First-principles data

According to r²SCAN, AlCo2La2 [C2/c] has a C46 of -3.4 GPa. According to r2SCAN+rVV10, La2NdRb3S6 [C2/m] has an E_f of -2.17 eV/atom.